First-principles data

| formula | symmetry | system | functional | remark | substitution energy [eV] |
|---|---|---|---|---|---|
| RbF₂ | No. 139 | Ba_{Rb}, on 1 of 8 sublattice sites | optB88-vdW | doubtful: it includes the strain energy of another functional's geometry | -6.11 |
| Ti₄Sn₂CP | No. 164 | Si_{C}, on 1 of 4 sublattice sites | GGA-PBEsol | - | 1.81 |
| MgLi₃ | No. 221 | Al_{Li}, on 1 of 24 sublattice sites | PET-OMat-S (machine-learned potential) | - | -0.29 |
| InAl₅N₅As | No. 156 | Si_{N} (site 1 of 5), on 1 of 15 sublattice sites | vdW-DF3-opt1 | doubtful: it includes the strain energy of another functional's geometry | 4.33 |
| Ta₂MoPd | No. 123 | vanadium substituting for molybdenum, on 1 of 8 sublattice sites | r²SCAN | - | 0.27 |
| CsCl-type PdCu | - | Ti_{Pd}, on 1 of 16 sublattice sites | optPBE-vdW | doubtful: it includes the strain energy of another functional's geometry | -1.02 |
| Ca₂Rh₄NiB₄ | No. 69 | Au_{Rh} (site 1 of 2), on 1 of 12 sublattice sites | r²SCAN | - | 1.80 |
| Nb₃S₄ | No. 164 | Zr_{Nb} (site 1 of 2), on 1 of 12 sublattice sites | r²SCAN | doubtful: it includes the strain energy of another functional's geometry | -1.40 |
| CuAl2-type Ta₂Ni | No. 140 | Na_{Ta}, on 1 of 16 sublattice sites | PET-OMat-S (machine-learned potential) | - | 3.45 |
| RhIn2S4 | Imma | Cl substituting for S (next to 3 In and 1 Rh), 1 in 16 | r2SCAN+SOC | doubtful: it includes the strain energy of another functional's geometry | -0.14 |
| β1-Cu₃Al | No. 225 | Ti_{Al}, on 1 of 8 sublattice sites | PET-MAD-S 1.6 (machine-learned potential) | - | 0.99 |
| Mg₂Pd₃Si | No. 166 | Ge_{Si}, on 1 of 4 sublattice sites | r2SCAN+SOC | doubtful: it includes the strain energy of another functional's geometry | 0.37 |
| Cd7S2Se3Te2 | Cm | Bi substituting for Te (site 1 of 2), 1 in 6 | GGA-PBEsol | - | 1.68 |
| germanium(IV) sulfide (GeS₂) | No. 43 | Fe_{Ge} (site 1 of 2), on 1 of 12 sublattice sites | HSE | - | 1.26 |
| Cr₃Ge | No. 223 | Co_{Ge}, on 1 of 8 sublattice sites | r²SCAN | - | 1.13 |
| vanadium(IV) sulfide (VS₂) | No. 186 | Bi_{V}, on 1 of 8 sublattice sites | vdW-DF-C09 | - | 5.28 |
| PdHgRh₂O₆ | No. 65 | P_{O} (2-fold site), on 1 of 18 sublattice sites | GGA-PBEsol | - | 1.75 |
| TiTaCr₄ | No. 216 | Mn_{Ti}, on 1 of 4 sublattice sites | r²SCAN | - | 1.02 |
| Hf₄ZnGa | No. 124 | Cd_{Ga}, on 1 of 4 sublattice sites | vdW-DF3-opt1 | doubtful: it includes the strain energy of another functional's geometry | 1.82 |
| TiMo₂TaSe₈ | No. 25 | Sb_{Mo} (site 2 of 2), on 1 of 8 sublattice sites | optB88-vdW | doubtful: it includes the strain energy of another functional's geometry | 2.80 |
| M'-gadolinium orthotantalate | - | Sn_{Ta}, on 1 of 4 sublattice sites | PET-OMat-S (machine-learned potential) | - | 6.15 |
| RaCd₂Sb₂ | No. 164 | Au_{Cd}, on 1 of 12 sublattice sites | GGA-PBEsol | - | 0.49 |
| Pd₃Se₄ | No. 166 | S_{Se} (site 1 of 2), on 1 of 16 sublattice sites | r2SCAN+D3(BJ) | - | 0.06 |
| yttrium tetraboride (YB₄) | No. 127 | Ga_{B} (site 1 of 3), on 1 of 32 sublattice sites | HSE | - | 5.08 |
| SnInO₄ | No. 119 | Pb_{Sn}, on 1 of 5 sublattice sites | r²SCAN | - | 2.77 |
| MgHfBi | No. 139 | Zr_{Hf}, on 1 of 10 sublattice sites | GGA-PBEsol | - | -0.33 |
| ZrTiPd₂Cu₂Al₂ | No. 115 | Sc_{Ti}, on 1 of 4 sublattice sites | PET-MAD-S 1.6 (machine-learned potential) | - | -0.54 |
| cubic Laves phase TiCr₂ | - | Sb_{Ti}, on 1 of 8 sublattice sites | GGA-PBEsol | - | 0.51 |
| Mg3CdZn2S6 | R3m | Cl substituting for S (site 5 of 6), 1 in 18 | SevenNet-l3i5 (machine-learned potential) | - | -0.15 |
| pyrite-type GeN₂ | - | P_{N}, on 1 of 16 sublattice sites | HSE | doubtful: it includes the strain energy of another functional's geometry | 2.51 |
| Ta₄Ir₅ | No. 139 | Pd_{Ir} (next to 6 Ir and 6 Ta), on 1 of 15 sublattice sites | PET-OMAD-S (machine-learned potential) | - | 0.55 |
| ordered V₃W₀.₅Mo₀.₅ | No. 38 | Fe_{Mo}, on 1 of 4 sublattice sites | r²SCAN | - | 0.28 |